{"compound": "hexagonal Ta2AlC", "space_group": "No. 194", "system": "sodium diffusion by exchange with a vacancy, substitutional on the Al site, paired with V_Al", "method": "r2SCAN", "remark": "not checked against measurements", "solute-vacancy binding energy (positive if they attract) [eV]": -0.13}
{"compound": "cubic RuSi", "space_group": "No. 221", "system": "chromium diffusion by exchange with a vacancy, substitutional on the Si site, paired with V_Si", "method": "optB86b-vdW on r²SCAN geometries", "remark": "not checked against measurements", "solute-vacancy binding energy (positive if they attract) [eV]": 0.06}
{"compound": "hexagonal NbSi2", "space_group": "No. 180", "system": "iridium diffusion by exchange with a vacancy, substitutional on the Si site, paired with V_Si", "method": "RPBE on r²SCAN geometries", "remark": "not checked against measurements", "solute-vacancy binding energy (positive if they attract) [eV]": 0.65}
{"compound": "orthorhombic TiSi2", "space_group": "No. 63", "system": "silver diffusion by exchange with a vacancy, substituting for Ti, with an Ti vacancy partner, cell setting a < c < b", "method": "PBEsol on r²SCAN geometries", "remark": "not checked against measurements", "solute-vacancy binding energy (positive if they attract) [eV]": 0.36}
{"compound": "cubic HfC", "space_group": "No. 225", "system": "germanium diffusion by exchange with a vacancy, substitutional on the C site, paired with V_C", "method": "optB86b-vdW on r²SCAN geometries", "remark": "not checked against measurements", "solute-vacancy binding energy (positive if they attract) [eV]": 0.13}
{"compound": "orthorhombic Mo2C", "space_group": "No. 60", "system": "lanthanum diffusion by exchange with a vacancy, substituting for Mo, with an Mo vacancy partner, cell setting a < c < b", "method": "optB86b-vdW on r²SCAN geometries", "remark": "not checked against measurements", "solute-vacancy binding energy (positive if they attract) [eV]": 2.91}
{"compound": "WC", "space_group": "P-6m2", "system": "Rh migration by the vacancy mechanism, on C's site, paired with a vacancy of C", "method": "optB86b-vdW on r²SCAN geometries", "remark": "not checked against measurements; the host rearranges differently round the pair and the lone vacancy", "solute-vacancy binding energy (positive if they attract) [eV]": 1.17}
{"compound": "cubic OsAl", "space_group": "No. 221", "system": "lanthanum diffusion by exchange with a vacancy, substitutional on the Al site, paired with V_Al", "method": "PBEsol on r²SCAN geometries", "remark": "not checked against measurements; in the lowest pair an atom of Os has filled the Al vacancy and left its own site empty", "solute-vacancy binding energy (positive if they attract) [eV]": 1.23}